Calculations on an interstitial Ru atom in Al7GaN8 (Cm, #8) (an ordered alloy) with r2SCAN meta-GGA yield a distance from the Ru atom to its nearest neighbour, N (charge +3) of 2.03 Å, a distance from the Ru atom to its nearest neighbour, N (charge +2) of 2.16 Å, a distance from the Ru atom to its nearest neighbour, N (charge +1) of 2.16 Å, a distance from the Ru atom to its nearest neighbour, N (charge -1) of 2.01 Å and a distance from the Ru atom to its nearest neighbour, N (charge -2) of 2.09 Å.
Calculations on an interstitial Ru atom in wurtzite AlN with HSE06 hybrid DFT yield a distance from the Ru atom to its nearest neighbour, N (charge +3) of 2.00 Å, a distance from the Ru atom to its nearest neighbour, N (charge +2) of 2.14 Å, a distance from the Ru atom to its nearest neighbour, N (charge +1) of 2.22 Å, a distance from the Ru atom to its nearest neighbour, N (charge 0) of 2.17 Å, a distance from the Ru atom to its nearest neighbour, N (charge -1) of 1.95 Å and a distance from the Ru atom to its nearest neighbour, N (charge -2) of 2.04 Å.